Simulation summary

r2SCAN+D3(BJ) predicts that trigonal HfTiBr6 (P-31m) (remark: doubtful: the k-mesh, or the interpolation on it, may be too coarse) has a net moment of 0.07 μB/atom.